Computed values

According to DFT-r2SCAN, the (110) face of beta-gallium(III) nitride (6.4 Å slab) has an ionization potential of 5.99 eV. In the lab, GaN (P63mc) shows an ionisation energy of 7.5 eV (p-type; sum of electron affinity and band gap). According to DFT-PBE, Ga₅AlAs₆ [No. 156] has a lattice parameter along the a axis of 4.076 angstrom and a c-axis length of 19.94 angstrom. At the DFT-PBEsol level, the (001) face of ZrTi₂N₃ [No. 71] (4.6 Å slab) shows a work function of 3.37 eV. According to PW91, the (112̄0) face of In₂SbBi [No. 160] (4.8 Å slab) (remark: doubtful: it includes the strain energy of another functional's geometry) has a surface energy per unit area of 0.28 J/m². At the SCAN level, rhombohedral molybdenum disulphide shows a me* of 0.61 m_e. When MoS2 (P63/mmc) is measured, the electron mass is 0.85 m_e (approximate, electron-doped surface layer, density of order 1e13 cm-2, ARPES). According to DFT-r2SCAN, the (110) surface of FeB [I41/amd] (5.1 Å film) has a net spin moment of 0.97 μ_B/atom. At the DFT-PBEsol level, substitutional Hg on the Ga site in GaAlN₂ [No. 26] (substitution level 1/8) shows a lattice parameter along the a axis of 3.157 angstrom, a unit-cell edge length b of 5.494 angstrom, a c-axis length of 5.162 angstrom, a mean distance between the dopant and its 4 nearest neighbours of 2.216 angstrom and a volumetric strain based on volume per atom of 2.572 %. According to DFT-r2SCAN, the (110) face of Heusler MnRh₂Sn [No. 225] (8.8 Å slab) has a work function of 4.60 eV.